- tetragonal intermetallic Al3V (I4/mmm), stoichiometric crystal, D022 structure: r2SCAN + transition-state theory with r2SCAN vibrations (remark: this method missed its lab check on diffusion in compounds; uses lower magnetic states in which it wasn't relaxed; a lower path may exist) Arrhenius activation energy at 300 °C of the net-transport (not tracer) diffusivity of whole formula units (along c) 4.44 eV, log10 of the net-transport (not tracer) diffusivity of whole formula units in cm²/s at 100 °C (along c) -58.8, log10 of the net-transport (not tracer) diffusivity of whole formula units in cm²/s at 300 °C (along c) -37.9, log10 of the net-transport (not tracer) diffusivity of whole formula units in cm²/s at 400 °C (along c) -32.1, prefactor of the net-transport (not tracer) diffusivity of whole formula units (along c) 10 cm²/s, activation volume of the net-transport (not tracer) diffusivity of whole formula units (along c) 1.75 atomic volumes
- Si dangling bond (backed by three O) with added H near the interface of nitrided SiO2 on Si(001), 5.9 Å into the amorphous SiO2 from interface 1: DFT-HSE06 (remark: one site in one model; shallow levels aren't counted; a lower structure may be missing) stable charge across the gap of Si 0.00 e
- tetragonal cesium silver chloride CsAgCl3 (I4/mmm), r2SCAN structure: LAK + Boltzmann transport with a constant mean free path (remark: not checked against measurements; without dispersion, so weakly bound layers or chains may lie too far apart) transverse orbital magnetoresistance Δρ/ρ (averaged over three axes, with field times mean free path at 100 T nm) 1.5 %, transverse orbital magnetoresistance Δρ/ρ (averaged over three axes, with field times mean free path at 1000 T nm) 53 %, longitudinal orbital magnetoresistance Δρ/ρ (averaged over three axes, with field times mean free path at 100 T nm) 0.34 %, longitudinal orbital magnetoresistance Δρ/ρ (averaged over three axes, with field times mean free path at 1000 T nm) 6.5 %
- a-InGaZnO (In:Ga:Zn = 1:3:2), O atom (bonded to 2 In, 1 Ga and 1 Zn at 1.86 to 2.39 Å), defect-free, quenched sample 2: LAK on r2SCAN geometries (remark: such values missed their lab check; a learned potential made the glass) quadrupole coupling C_Q of ¹⁷O -2.28 MHz
- InGaZnO4 (amorphous, low density, 5.24 g/cm³), Zn atom (bonded to 5 O; to 4 O without the defect; 2.76 Å from the defect) at an O vacancy (charge +2; the missing O was bonded to 1 In, 1 Ga and 1 Zn; nearest metals In at 1.8 Å, Zn at 2.1 Å, Ga at 2.5 Å, Zn at 2.8 Å and Zn at 3.1 Å): LAK on r2SCAN geometries (remark: such values missed their lab check; a learned potential made the glass; includes a lasting rearrangement of the glass) quadrupole coupling C_Q of ⁶⁷Zn 21.6 MHz
- clean Cu(111) surface, surface Cu atom (bonded to 9 Cu, and to Cl and Al of the adsorbate; 0.1 Å above the adsorbate-free surface's top heavy atom) beside intact adsorbed AlMe2Cl, coverage 1.14 per nm²: r2SCAN ΔSCF on r2SCAN+rVV10 geometries (remark: its lab check passed, but had no case like this) core-level Cu 2p3/2 binding energy (from the Fermi level, calibrated to one measured line) 932.69 eV, core-level Cu 2p3/2 binding-energy shift (relative to the substrate's own line) -0.11 eV, initial-state part of the Cu 2p3/2 shift (relative to the substrate's own line) -0.09 eV, final-state (screening) part of the Cu 2p3/2 shift (relative to the substrate's own line) -0.02 eV
- gas-phase ligand-exchange reaction MoCl5 + SiH2Cl2 → MoHCl4 + SiHCl3: transition-state theory with Eckart tunneling on ωB97M-V//ωB97X-D3(BJ) (ωB97X-V for some structures) (remark: not checked against measurements) log10 of the rate constant in cm³ molecule⁻¹ s⁻¹ (100 °C, high-pressure limit) -22.1, log10 of the rate constant in cm³ molecule⁻¹ s⁻¹ (200 °C, high-pressure limit) -20.7, log10 of the rate constant in cm³ molecule⁻¹ s⁻¹ (300 °C, high-pressure limit) -19.8, log10 of the rate constant in cm³ molecule⁻¹ s⁻¹ (400 °C, high-pressure limit) -19.1
- amorphous In-Zn oxide (In:Zn = 1:3), Zn atom (bonded to 4 O; 2.81 Å from the defect) at an O vacancy (charge +2; the missing O was bonded to 4 Zn; nearest metals Zn at 2.4 Å, Zn at 2.5 Å, Zn at 2.5 Å, Zn at 2.6 Å and Zn at 2.8 Å): LAK on r2SCAN geometries (remark: such values missed their lab check; a learned potential made the glass; the sign means little, as η is near 1) quadrupole coupling C_Q of ⁶⁷Zn -21.2 MHz